First-principles data

binary-encounter-Bethe (BEB) theory on Hartree-Fock orbitals with an ωB97M-V threshold gives gaseous IrCl3(OH) (name: trichloro(hydroxo)iridium) (remark: not checked against measurements; its ionization threshold is unsure; Hartree-Fock's electronic state may differ from DFT's) an electron-impact TICS at 12 eV of 0.0873 Å², an electron-impact TICS at 15 eV of 1.13 Å², an electron-impact TICS at 20 eV of 4.31 Å², an electron-impact TICS at 30 eV of 9.09 Å², an electron-impact TICS at 50 eV of 13.3 Å² and an electron-impact TICS at 70 eV of 14.4 Å².
binary-encounter-Bethe (BEB) theory on Hartree-Fock orbitals with an ωB97M-V threshold predicts that gaseous RuO3 (name: ruthenium trioxide) (remark: not checked against measurements; Hartree-Fock's electronic state may differ from DFT's) has an electron-impact TICS at 12 eV of 0.0480 Å², an electron-impact TICS at 15 eV of 0.326 Å², an electron-impact TICS at 20 eV of 1.45 Å², an electron-impact TICS at 30 eV of 3.79 Å², an electron-impact TICS at 50 eV of 6.14 Å² and an electron-impact TICS at 70 eV of 7.02 Å².
binary-encounter-Bethe (BEB) theory on Hartree-Fock orbitals with an ωB97M-V threshold predicts that gaseous PCl2(OiPr) (name: dichloro(isopropoxy)phosphine) (remark: not checked against measurements) has an electron-impact TICS at 12 eV of 0.308 Å², an electron-impact TICS at 15 eV of 1.63 Å², an electron-impact TICS at 20 eV of 5.49 Å², an electron-impact TICS at 30 eV of 11.3 Å², an electron-impact TICS at 50 eV of 16.5 Å² and an electron-impact TICS at 70 eV of 17.6 Å².
binary-encounter-Bethe (BEB) theory on Hartree-Fock orbitals with an ωB97M-V threshold gives gaseous BCl3(AsH3) (name: (arsine)trichloroboron) (remark: not checked against measurements) an electron-impact TICS at 12 eV of 0.312 Å², an electron-impact TICS at 15 eV of 2.07 Å², an electron-impact TICS at 20 eV of 5.97 Å², an electron-impact TICS at 30 eV of 11.2 Å², an electron-impact TICS at 50 eV of 15.2 Å² and an electron-impact TICS at 70 eV of 15.8 Å².
binary-encounter-Bethe (BEB) theory on Hartree-Fock orbitals with an ωB97M-V threshold predicts that gaseous HOBr (name: hypobromous acid) (remark: not checked against measurements) has an electron-impact TICS at 12 eV of 0.201 Å², an electron-impact TICS at 15 eV of 0.883 Å², an electron-impact TICS at 20 eV of 2.10 Å², an electron-impact TICS at 30 eV of 3.84 Å², an electron-impact TICS at 50 eV of 5.29 Å² and an electron-impact TICS at 70 eV of 5.62 Å².
binary-encounter-Bethe (BEB) theory on Hartree-Fock orbitals with an ωB97M-V threshold gives gaseous CrOCl4 (name: tetrachlorooxochromium) (remark: not checked against measurements; its ionization threshold is unsure; Hartree-Fock's electronic state may differ from DFT's; spin-contaminated) an electron-impact TICS at 12 eV of 0.114 Å², an electron-impact TICS at 15 eV of 1.35 Å², an electron-impact TICS at 20 eV of 4.60 Å², an electron-impact TICS at 30 eV of 9.47 Å², an electron-impact TICS at 50 eV of 13.9 Å² and an electron-impact TICS at 70 eV of 15.1 Å².
binary-encounter-Bethe (BEB) theory on Hartree-Fock orbitals with an ωB97M-V threshold gives gaseous HfCl4(OH2) (name: aquatetrachlorohafnium) (remark: not checked against measurements; Hartree-Fock's electronic state may differ from DFT's) an electron-impact TICS at 12 eV of 0.165 Å², an electron-impact TICS at 15 eV of 1.91 Å², an electron-impact TICS at 20 eV of 6.33 Å², an electron-impact TICS at 30 eV of 12.1 Å², an electron-impact TICS at 50 eV of 16.8 Å² and an electron-impact TICS at 70 eV of 17.8 Å².
binary-encounter-Bethe (BEB) theory on Hartree-Fock orbitals with an ωB97M-V threshold gives gaseous SeO (name: selenium monoxide) (remark: not checked against measurements) an electron-impact TICS at 12 eV of 0.270 Å², an electron-impact TICS at 15 eV of 0.898 Å², an electron-impact TICS at 20 eV of 1.97 Å², an electron-impact TICS at 30 eV of 3.49 Å², an electron-impact TICS at 50 eV of 4.74 Å² and an electron-impact TICS at 70 eV of 5.02 Å².
binary-encounter-Bethe (BEB) theory on Hartree-Fock orbitals with an ωB97M-V threshold gives gaseous Si(OH)3(OEt) (name: ethoxytrihydroxysilane) (remark: not checked against measurements) an electron-impact TICS at 12 eV of 0.111 Å², an electron-impact TICS at 15 eV of 0.676 Å², an electron-impact TICS at 20 eV of 3.15 Å², an electron-impact TICS at 30 eV of 7.71 Å², an electron-impact TICS at 50 eV of 12.2 Å² and an electron-impact TICS at 70 eV of 13.6 Å².
binary-encounter-Bethe (BEB) theory on Hartree-Fock orbitals with an ωB97M-V threshold gives gaseous Br2 (name: bromine) (remark: not checked against measurements) an electron-impact TICS at 12 eV of 0.481 Å², an electron-impact TICS at 15 eV of 1.61 Å², an electron-impact TICS at 20 eV of 3.78 Å², an electron-impact TICS at 30 eV of 6.24 Å², an electron-impact TICS at 50 eV of 7.91 Å² and an electron-impact TICS at 70 eV of 8.01 Å².
binary-encounter-Bethe (BEB) theory on Hartree-Fock orbitals with an ωB97M-V threshold gives gaseous c-C5H10 (name: cyclopentane) (remark: not checked against measurements) an electron-impact TICS at 12 eV of 0.0932 Å², an electron-impact TICS at 15 eV of 1.28 Å², an electron-impact TICS at 20 eV of 4.03 Å², an electron-impact TICS at 30 eV of 8.35 Å², an electron-impact TICS at 50 eV of 12.0 Å² and an electron-impact TICS at 70 eV of 12.8 Å².
binary-encounter-Bethe (BEB) theory on Hartree-Fock orbitals with an ωB97M-V threshold gives gaseous AsO2Br (name: bromodioxoarsenic) (remark: not checked against measurements) an electron-impact TICS at 12 eV of 0.0204 Å², an electron-impact TICS at 15 eV of 0.634 Å², an electron-impact TICS at 20 eV of 2.48 Å², an electron-impact TICS at 30 eV of 5.30 Å², an electron-impact TICS at 50 eV of 7.84 Å² and an electron-impact TICS at 70 eV of 8.55 Å².
binary-encounter-Bethe (BEB) theory on Hartree-Fock orbitals with an ωB97M-V threshold predicts that gaseous ZrF4(py) (name: tetrafluoro(pyridine)zirconium) (remark: not checked against measurements; Hartree-Fock's electronic state may differ from DFT's) has an electron-impact TICS at 12 eV of 0.197 Å², an electron-impact TICS at 15 eV of 0.904 Å², an electron-impact TICS at 20 eV of 3.34 Å², an electron-impact TICS at 30 eV of 8.78 Å², an electron-impact TICS at 50 eV of 14.5 Å² and an electron-impact TICS at 70 eV of 16.6 Å².
binary-encounter-Bethe (BEB) theory on Hartree-Fock orbitals with an ωB97M-V threshold gives gaseous AlMeF2 (name: difluoro(methyl)aluminium) (remark: not checked against measurements) an electron-impact TICS at 12 eV of 0.00119 Å², an electron-impact TICS at 15 eV of 0.276 Å², an electron-impact TICS at 20 eV of 1.44 Å², an electron-impact TICS at 30 eV of 3.77 Å², an electron-impact TICS at 50 eV of 5.97 Å² and an electron-impact TICS at 70 eV of 6.70 Å².
binary-encounter-Bethe (BEB) theory on Hartree-Fock orbitals with an ωB97M-V threshold predicts that gaseous ZrMeF3 (name: trifluoro(methyl)zirconium) (remark: not checked against measurements; Hartree-Fock's electronic state may differ from DFT's) has an electron-impact TICS at 12 eV of 0.140 Å², an electron-impact TICS at 15 eV of 0.474 Å², an electron-impact TICS at 20 eV of 1.79 Å², an electron-impact TICS at 30 eV of 4.64 Å², an electron-impact TICS at 50 eV of 7.46 Å² and an electron-impact TICS at 70 eV of 8.57 Å².
binary-encounter-Bethe (BEB) theory on Hartree-Fock orbitals with an ωB97M-V threshold gives gaseous ZrCl4 (name: zirconium tetrachloride) (remark: not checked against measurements; Hartree-Fock's electronic state may differ from DFT's) an electron-impact TICS at 12 eV of 0.00365 Å², an electron-impact TICS at 15 eV of 1.35 Å², an electron-impact TICS at 20 eV of 5.46 Å², an electron-impact TICS at 30 eV of 10.5 Å², an electron-impact TICS at 50 eV of 14.6 Å² and an electron-impact TICS at 70 eV of 15.4 Å².
binary-encounter-Bethe (BEB) theory on Hartree-Fock orbitals with an ωB97M-V threshold gives gaseous SiHFClI (name: chlorofluoroiodosilane) (remark: not checked against measurements) an electron-impact TICS at 12 eV of 0.706 Å², an electron-impact TICS at 15 eV of 2.19 Å², an electron-impact TICS at 20 eV of 4.90 Å², an electron-impact TICS at 30 eV of 8.54 Å², an electron-impact TICS at 50 eV of 11.2 Å² and an electron-impact TICS at 70 eV of 11.6 Å².
binary-encounter-Bethe (BEB) theory on Hartree-Fock orbitals with an ωB97M-V threshold predicts that gaseous c-C4F8 (name: octafluorocyclobutane) (remark: not checked against measurements; its ionization threshold is unsure) has an electron-impact TICS at 12 eV of 0.000106 Å², an electron-impact TICS at 15 eV of 0.159 Å², an electron-impact TICS at 20 eV of 0.705 Å², an electron-impact TICS at 30 eV of 3.96 Å², an electron-impact TICS at 50 eV of 8.57 Å² and an electron-impact TICS at 70 eV of 10.8 Å².
binary-encounter-Bethe (BEB) theory on Hartree-Fock orbitals with an ωB97M-V threshold gives gaseous MoCl5(SH) (name: pentachloro(sulfanyl)molybdenum) (remark: not checked against measurements; Hartree-Fock's electronic state may differ from DFT's) an electron-impact TICS at 12 eV of 0.275 Å², an electron-impact TICS at 15 eV of 2.49 Å², an electron-impact TICS at 20 eV of 7.90 Å², an electron-impact TICS at 30 eV of 15.2 Å², an electron-impact TICS at 50 eV of 21.2 Å² and an electron-impact TICS at 70 eV of 22.3 Å².
binary-encounter-Bethe (BEB) theory on Hartree-Fock orbitals with an ωB97M-V threshold gives gaseous ZrF4(NHMe2) (name: (dimethylamine)tetrafluorozirconium) (remark: not checked against measurements; Hartree-Fock's electronic state may differ from DFT's) an electron-impact TICS at 12 eV of 0.0640 Å², an electron-impact TICS at 15 eV of 0.319 Å², an electron-impact TICS at 20 eV of 2.17 Å², an electron-impact TICS at 30 eV of 6.68 Å², an electron-impact TICS at 50 eV of 11.4 Å² and an electron-impact TICS at 70 eV of 13.3 Å².
binary-encounter-Bethe (BEB) theory on Hartree-Fock orbitals with an ωB97M-V threshold gives gaseous BF(OH2) (name: aquafluoroboron) (remark: not checked against measurements) an electron-impact TICS at 12 eV of 0.188 Å², an electron-impact TICS at 15 eV of 0.585 Å², an electron-impact TICS at 20 eV of 1.37 Å², an electron-impact TICS at 30 eV of 2.93 Å², an electron-impact TICS at 50 eV of 4.41 Å² and an electron-impact TICS at 70 eV of 4.92 Å².
binary-encounter-Bethe (BEB) theory on Hartree-Fock orbitals with an ωB97M-V threshold gives gaseous SnMe3(CF3) (name: trimethyl(trifluoromethyl)tin) (remark: not checked against measurements) an electron-impact TICS at 12 eV of 0.490 Å², an electron-impact TICS at 15 eV of 1.51 Å², an electron-impact TICS at 20 eV of 4.58 Å², an electron-impact TICS at 30 eV of 9.86 Å², an electron-impact TICS at 50 eV of 14.7 Å² and an electron-impact TICS at 70 eV of 16.0 Å².
binary-encounter-Bethe (BEB) theory on Hartree-Fock orbitals with an ωB97M-V threshold gives gaseous BCl3 (name: boron trichloride) (remark: not checked against measurements) an electron-impact TICS at 12 eV of 0.0356 Å², an electron-impact TICS at 15 eV of 0.876 Å², an electron-impact TICS at 20 eV of 3.32 Å², an electron-impact TICS at 30 eV of 6.86 Å², an electron-impact TICS at 50 eV of 9.78 Å² and an electron-impact TICS at 70 eV of 10.4 Å².
binary-encounter-Bethe (BEB) theory on Hartree-Fock orbitals with an ωB97M-V threshold gives gaseous SiH3(iPr) (name: isopropylsilane) (remark: not checked against measurements) an electron-impact TICS at 12 eV of 0.227 Å², an electron-impact TICS at 15 eV of 1.34 Å², an electron-impact TICS at 20 eV of 4.23 Å², an electron-impact TICS at 30 eV of 8.49 Å², an electron-impact TICS at 50 eV of 11.8 Å² and an electron-impact TICS at 70 eV of 12.4 Å².